| Compound | Symmetry | System | Method | Remark | Result |
|---|---|---|---|---|---|
| platinum germanide Pt7Ge | Fm-3m | - | r2SCAN+rVV10 | - | density of states N(E) averaged over approximately EF ± 0.4 eV 0.905 states/eV per atom |
| wurtzite-stannite Cu2CdSiS4 | - | Zr(Cd) center, 1 in 4 | HSE | - | ΔE_sub 0.39 eV |
| LaCuAu2 intermetallic | Cmcm | - | GGA-PBEsol | - | density of states N(E) averaged over approximately EF ± 0.4 eV 0.462 states/eV per atom; VRH shear modulus G 23.64 GPa; Hill-averaged Young's modulus 65.19 GPa; Γ-point frequency of the computational cell's topmost phonon branch 163.9 cm^-1; alloy formation enthalpy from the P63/mmc parent compounds LaAu3 and LaCu3 -27.33 meV atom⁻¹; ν (Hill average) 0.379 |
| CoCl3 (cobalt trichloride) | - | neutral V(Co) center in a sheet, 32-atom cell | GGA-PBEsol | - | CBM depth below vacuum 6.64 eV |
| tungsten molybdenum oxide WMo2O6 | P4_2/mnm | (001) facet, 16.2 Å film | r²SCAN | - | mean nearest-neighbour distance 1.955 Å; z_max − z_min of the slab's atomic positions 14.86 Å; minimum nearest-neighbour distance 1.909 Å |
| hcp barium metal | - | (0001) facet, 7.1 Å film | HSE | doubtful: it includes the strain energy of another functional's geometry | surface energy σ 0.29 J/m^2 |
| Heusler Co2MnGa | Fm-3m | Ni substituting for Ga, 25% Ni | rev-vdW-DF2 | - | density of states N(E) averaged over approximately EF ± 0.4 eV 0.905 states/eV per atom; spin polarisation in the vicinity of the Fermi level 17.53 %; total spin magnetic moment of the cell 18.77 Bohr magnetons; largest atomic spin magnetic moment 2.646 Bohr magnetons |
| CaMg5Sn6 | - | (010) film, about 14 Å thick ({110} on the underlying tetragonal axes), with Ag for the outermost Mg | r²SCAN | doubtful | workfunction 4.30 eV |
| InAl2 | P-3m1 | (11-20) surface, 4.5 Å film | r²SCAN | - | mean nearest-neighbour distance 2.892 Å; z_max − z_min of the slab's atomic positions 3.614 Å; minimum nearest-neighbour distance 2.724 Å |
| CaIrO3 (calcium iridate) | P6_322 | - | r²SCAN | - | unit cell dimension a 5.492 Å; lattice parameter c 5.168 Å |
| cobalt aluminum chloride CoAlCl6 | C2 | 2D form, 1 layer | HLE17 | - | ionization potential (IP) 9.27 eV |
| SiSTe | P21/c | sheet, 1 layer | r2SCAN+rVV10 | - | calculated bandgap 2.49 eV |
| MgLa2Cu3Zn4 | P-4m2 | neutral Cu-on-Zn antisite (site 3 of 3), 30-atom cell | HSE | doubtful: the cells may differ in a second way, such as a distortion that only some of them made, so their differences needn't come from the stated change | density of states N(E) averaged over approximately EF ± 0.4 eV 0.581 states/eV per atom |
| LiFeMoO4Cl | P2_1/m | Ag(Fe) center, 1 in 4 | GGA-PBEsol | - | density of states N(E) averaged over approximately EF ± 0.4 eV 0.312 states/eV per atom; spin polarisation in the vicinity of the Fermi level -99.00 %; total spin magnetic moment of the cell 13 Bohr magnetons; largest atomic spin magnetic moment 3.509 Bohr magnetons |
| nickel gallium tin oxide NiGaSn2O6 | R3 | - | r²SCAN | - | volumetric mass density 6.709 g/cm³; mean nearest-neighbour distance 2.039 Å; unit cell dimension a 5.320 Å; lattice parameter c 13.99 Å; average distance d_avg from Sn to the 6 nearest atoms 2.141 Å |
| InPd4Sb3 | - | (010) film, about 11 Å thick (on the ordered crystal's own axes), with As for the outermost Sb | HSE | - | calculated bandgap 0.00 eV |
| strontium chromium niobium oxide Sr2CrNbO6 | C2/m | - | GGA-PBEsol | not the ground state | largest atomic spin magnetic moment 2.344 Bohr magnetons |
| Ba2Pd3AgSb4 | P-4m2 | - | r²SCAN | - | unit cell dimension a 4.801 Å; lattice parameter c 10.88 Å |
| potassium vanadium bromide K2VBr6 | Fm-3m | - | PET-OMat-S (machine-learned potential) | - | ΔEf -1.36 eV/atom |
| LaPdCuSn2 | P21/m | (010) surface, 8.9 Å film | r²SCAN | - | mean nearest-neighbour distance 2.745 Å; z_max − z_min of the slab's atomic positions 7.215 Å; minimum nearest-neighbour distance 2.573 Å |
| LiCNS | Pnma | - | HSE | - | calculated smallest valence-to-conduction band gap at the same k-point 5.114 eV |
| indium gallium aluminum nitride InGa6AlN8 | F-43m | neutral V(Ga) center, 32-atom cell | PBEsol+SOC | doubtful: the moment doesn't fit the electron count, so bands are partly filled on this k-mesh | total spin magnetic moment of the cell 1.602 Bohr magnetons; largest atomic spin magnetic moment 0.329 Bohr magnetons; maximum absolute local orbital moment 0.000 Bohr magnetons |
| barium iridium oxide Ba2IrO3 | Immm | (010) facet, 8.0 Å film | GGA-PBEsol | - | surface energy σ 0.97 J/m^2 |
| CdAt2 | R-3m | - | rVV10 | - | me* 0.10 m_e |
| Rh2Cu intermetallic | P-3m1 | neutral V(Rh) center, 27-atom cell, Rh-rich | GGA-PBEsol | - | formation enthalpy 1.98 eV |
| Ti6IrPd intermetallic | Pm-3 | Co(Ir) center, 1 in 4 | LDA | - | density of states N(E) averaged over approximately EF ± 0.4 eV 1.422 states/eV per atom |
| Sc2AgGa2 intermetallic | P4/mbm | (100) facet, 6.7 Å film | vdW-DF3-opt2 | doubtful: it includes the strain energy of another functional's geometry | surface energy σ 1.64 J/m^2 |
| Cd2SnGeAs4 | I-4 | (100) facet, 9.0 Å film | HSE | - | calculated bandgap 1.00 eV |
| scandium zinc silicide Sc6Zn5Si | Cmmm | - | PET-OMAD-S (machine-learned potential) | - | bulk modulus B 80 GPa |
| Ir2S3 (iridium sesquisulfide) | Pbcn | (010) facet, 6.0 Å film | HSE | doubtful: the run may have ended in a false, metastable or unconverged electronic or spin state | workfunction 5.53 eV |
| Ti4SnN2O | Amm2 | - | HSE | - | calculated bandgap 0.00 eV |
| HfIrIn | P-62m | (10-10) surface, 8.8 Å film | HSE | - | density of states N(E) averaged over approximately EF ± 0.2 eV 0.197 states/eV per atom |